[PET-OMat-S (machine-learned potential)] MgZn3S2Se2 (P3m1), (11-20) surface, 4.0 Å film: E_surf = 0.26 J/m2
[r2SCAN meta-GGA] MgCd₂S₃(010) (Imm2), slab thickness = 6.1 Å: E_surf = 0.52 J/m2
[CHGNet 0.3.0 (machine-learned potential)] Mn₃Ir(0001) (P6₃/mmc), slab thickness = 6.0 Å: E_surf = 1.35 J/m2
[r2SCAN meta-GGA] MgZnO2 (Pmc21), (010) surface, 16.8 Å film: E_surf = 1.43 J/m2
[PET-OMAD-S (machine-learned potential)] ZrTiN2 (Pmmn), (001) surface, 12.4 Å film: E_surf = 2.76 J/m2
[DFT (PBE)] D0a TaNi₃(100), slab thickness = 8.5 Å: E_surf = 2.25 J/m2
[r2SCAN+rVV10] CsCl-type RuTi(110), slab thickness = 8.7 Å (remark: doubtful: it includes the strain energy of another functional's geometry): E_surf = 3.10 J/m2
[rSCAN] PtGe2 (Pnnm), (100) surface, 8.6 Å film (remark: doubtful: it includes the strain energy of another functional's geometry): E_surf = 1.56 J/m2
[DFT (PBE)] Pt₂AgCu₄Al₃(010) (Cm), slab thickness = 4.2 Å: E_surf = 1.17 J/m2
[PET-MAD-S 1.6 (machine-learned potential)] HfNb₂VC₄(11-20) (R3m), slab thickness = 4.7 Å: E_surf = 3.65 J/m2
[r2SCAN+rVV10] PbTe (Fm-3m), (110) surface, 4.5 Å film: E_surf = 0.33 J/m2
[DFT (PBEsol)] beta-BeO(001), slab thickness = 12.1 Å: E_surf = 1.91 J/m2
[rev-vdW-DF2] InScS₃(10-10) (P6₃/mmc), slab thickness = 10.8 Å (remark: doubtful: it includes the strain energy of another functional's geometry): E_surf = 0.61 J/m2
[DFT (PBEsol)] TiO₂(B) (C2/m), (001) surface plane, slab thickness = 6.3 Å: E_surf = 0.56 J/m2 [experiment: TiO2 (rutile, P42/mnm): mean surface energy = 2.2 J/m² (anhydrous surface)]
[PW91] rock-salt TlBr(110) (Fm-3m), slab thickness = 9.3 Å (remark: doubtful: it includes the strain energy of another functional's geometry): E_surf = 0.11 J/m2
[EAM (force field)] L12 AuCu₃(111), slab thickness = 6.5 Å: E_surf = 1.32 J/m2
[DFT (PBEsol)] NaMnH₄(010) (Cmmm), slab thickness = 13.5 Å: E_surf = 0.10 J/m2
[DFT (PBE)] ZnSe(110), slab thickness = 6.0 Å: E_surf = 0.35 J/m2 [experiment: surface energy = 0.6 J/m² ((110) face, fracture energy, fracture experiments)]
[EAM (force field)] ordered W₀.₇₅Mo₀.₂₅(010) (Immm), slab thickness = 4.5 Å: E_surf = 2.45 J/m2
[PBEsol+D3(BJ)] ordered CdS₀.₅Se₀.₅(010) (Pmc2₁), slab thickness = 7.3 Å (remark: doubtful: it includes the strain energy of another functional's geometry): E_surf = 0.57 J/m2
[PW91] LiFeN(11-20) (P6₃mc), slab thickness = 7.3 Å (remark: doubtful: it includes the strain energy of another functional's geometry): E_surf = 1.77 J/m2
[LDA (VWN)] antifluorite Li2S (Fm-3m), (110) surface, 6.0 Å film (remark: doubtful: it includes the strain energy of another functional's geometry): E_surf = 0.65 J/m2
[DFT (PBE)] ordered Sc₀.₅In₀.₅N(11-20) (R-3m), slab thickness = 4.9 Å: E_surf = 2.10 J/m2
[LDA (VWN)] rock-salt ZrN(110) (Fm-3m), slab thickness = 8.1 Å (remark: doubtful: it includes the strain energy of another functional's geometry): E_surf = 3.08 J/m2
[PBEsol+U] TiSnO4 (I-4m2), (100) surface, 7.8 Å film (remark: doubtful: it includes the strain energy of another functional's geometry): E_surf = 0.88 J/m2
[DFT (PBEsol)] ordered NiGe₀.₅Si₀.₅(110) (Pmm2), slab thickness = 4.6 Å (remark: doubtful: it includes the strain energy of another functional's geometry): E_surf = 1.25 J/m2
[PET-OMat-S (machine-learned potential)] ordered Hf₀.₅Zr₀.₅O₂(001) (P-42₁m), slab thickness = 6.4 Å: E_surf = 1.40 J/m2
[SevenNet-0 (machine-learned potential)] MoGeSi(100) (I4mm), slab thickness = 6.5 Å: E_surf = 1.28 J/m2
[PET-OMat-S (machine-learned potential)] SnSb (I-4m2), (100) surface, 9.1 Å film: E_surf = 0.25 J/m2
[r2SCAN meta-GGA] TiNbAlC(11-20) (P6₃mc), slab thickness = 6.2 Å (remark: doubtful: it includes the strain energy of another functional's geometry): E_surf = 2.64 J/m2
[DFT (PBEsol)] IrNi2Cu (Pmmm), (110) surface, 4.2 Å film: E_surf = 2.24 J/m2
[DFT-LDA] hcp Y(0001), slab thickness = 8.4 Å: E_surf = 1.19 J/m2